With DFT-HSE06, we obtain for V24PbSr11O72 (Pm) a theoretical band gap with spin-orbit coupling of 3.75 eV.
With DFT-HSE06, we obtain for W11MoO36 (P1) a theoretical band gap with spin-orbit coupling of 3.19 eV.
With r2SCANh, we obtain for Sn3Sr24CO32 (Pm-3m) a theoretical band gap with spin-orbit coupling of 2.45 eV, a density of 4.88 g/cm³ and an energy above competing phases of 231 meV/atom.
With DFT-HSE06, we obtain for Pb8Ti7SiO24 (Pm-3m) a theoretical band gap with spin-orbit coupling of 2.58 eV, a density of 8.44 g/cm³ and an energy above competing phases of 87 meV/atom.
With DFT-HSE06, we obtain for Ga7InSb8 (F-43m) a theoretical band gap with spin-orbit coupling of 0.37 eV.
With r2SCANh, we obtain for Sn24Ge7O37(SeO3) (P1) a theoretical band gap with spin-orbit coupling of 2.58 eV, a density of 5.59 g/cm³ and an energy above competing phases of 168 meV/atom.
Calculations on Sr12BiCu12Sc11Se36 (C2/m) with DFT-HSE06 yield a theoretical band gap with spin-orbit coupling of 1.57 eV.
Calculations on Ga8Zn15MgO16N8 (P1) with B3LYP yield a theoretical band gap with spin-orbit coupling of 2.93 eV, a density of 5.51 g/cm³ and an energy above competing phases of 24 meV/atom.
With r2SCANh, we obtain for Zn8Ge4Si4BiP15 (P1) a theoretical band gap with spin-orbit coupling of 1.39 eV, a density of 4.16 g/cm³ and an energy above competing phases of 41 meV/atom.
Calculations on Ga8Cd7MgP8S8 (P1) with r2SCANh yield a theoretical band gap with spin-orbit coupling of 2.32 eV, a density of 4.36 g/cm³ and an energy above competing phases of 49 meV/atom.
Calculations on Zn4Cd4Mg8OS15 (Cm) with r2SCANh yield a theoretical band gap with spin-orbit coupling of 3.11 eV, a density of 3.37 g/cm³ and an energy above competing phases of 70 meV/atom.
With r2SCANh, we obtain for Ba4Zr3TiO12 (I4mm) a theoretical band gap with spin-orbit coupling of 3.96 eV, a density of 6.20 g/cm³ and an energy above competing phases of 10 meV/atom.
With r2SCANh, we obtain for Mg16OSe8S7 (I-42m) a theoretical band gap with spin-orbit coupling of 3.47 eV, a density of 2.79 g/cm³ and an energy above competing phases of 64 meV/atom.
With r2SCANh, we obtain for Be16Te7SeS8 (I-4) a theoretical band gap with spin-orbit coupling of 3.03 eV, a density of 4.00 g/cm³ and an energy above competing phases of 72 meV/atom.
Calculations on Mo2In18SeO36 (P-3) with DFT-HSE06 yield a theoretical band gap with spin-orbit coupling of 3.28 eV, a density of 7.02 g/cm³ and an energy above competing phases of 43 meV/atom.
Calculations on Be7CdAg16Si8Te32 (I-4) with HSEsol yield a theoretical band gap with spin-orbit coupling of 1.48 eV, a density of 5.86 g/cm³ and an energy above competing phases of 1 meV/atom.
Calculations on Ta8Cu23AgSe32 (P-42m) with r2SCANh yield a theoretical band gap with spin-orbit coupling of 2.36 eV, a density of 6.18 g/cm³ and an energy above competing phases of 1 meV/atom.
Calculations on NaAg7Ga8Se8S8 (P1) with r2SCANh yield a theoretical band gap with spin-orbit coupling of 1.97 eV, a density of 4.97 g/cm³ and an energy above competing phases of 9 meV/atom.
Calculations on SnAl16Mg7Ge8N32 (I-42m) with r2SCANh yield a theoretical band gap with spin-orbit coupling of 1.06 eV, a density of 4.07 g/cm³ and an energy above competing phases of 99 meV/atom.
With r2SCANh, we obtain for Al31BC16Se8S8 (P1) a theoretical band gap with spin-orbit coupling of 2.32 eV, a density of 3.20 g/cm³ and an energy above competing phases of 29 meV/atom.
With r2SCANh, we obtain for SnGe7Si16S48 (C2) a theoretical band gap with spin-orbit coupling of 2.74 eV, a density of 2.63 g/cm³ and an energy above competing phases of 70 meV/atom.
With r2SCANh, we obtain for Be8Cd8Si16BiAs31 (P1) a theoretical band gap with spin-orbit coupling of 1.63 eV, a density of 4.77 g/cm³ and an energy above competing phases of 59 meV/atom.
Calculations on Zn7MgSe8 (F-43m) with DFT-HSE06 yield a theoretical band gap with spin-orbit coupling of 2.35 eV.
With r2SCANh, we obtain for Nb7Zn16PN24 (Pm) a theoretical band gap with spin-orbit coupling of 3.07 eV, a density of 5.83 g/cm³ and an energy above competing phases of 9 meV/atom.